r²SCAN+rVV10 run on amorphous Si3N4 surface with 4.3 NH2 nm⁻² and 4.3 NH nm⁻², reaction N-H* + MoO2Cl2 → N-MoO2Cl* + HCl at a full inhibitor layer of benzoic acid (bound by PhCOOH + NH2* → C7H5O2* + NH3; 4.3 per nm²), cell footprint 1.16 nm² (remark: an unconfirmed saddle; one patch of a glass that a learned potential made; the slab has a lower form) finished: partial charge of the reacting N atom at the transition state from Bader analysis = -1.97 e, partial charge of the reacting H atom at the transition state from Bader analysis = 0.41 e, partial charge of the reacting Mo atom at the transition state from Bader analysis = 2.49 e, partial charge of the reacting Cl atom at the transition state from Bader analysis = -0.46 e